Calculated properties

Calculations on PtSbAs in P213, cubic with r2SCAN+rVV10 yield a shear modulus of elasticity of 84 GPa and an E of 210 GPa.
With r2SCAN+U, we obtain for V15Mg7LiPO32 in P1, triclinic a shear modulus of elasticity of 70 GPa and an E of 186 GPa.